First-principles data

RPBE ΔSCF on r2SCAN+rVV10 geometries run on bare Ru(0001) surface, surface Ru atom (bonded to 9 Ru, and to Br of the adsorbate; level with the adsorbate-free surface's top heavy atom; one of 3 alike) beside adsorbed atomic Br, θ = 0.99 nm⁻² finished: core-level Ru 3d5/2 binding energy (from the Fermi level, calibrated to one measured line) = 279.72 eV, core-level Ru 3d5/2 binding-energy shift (relative to the substrate's own line) = -0.27 eV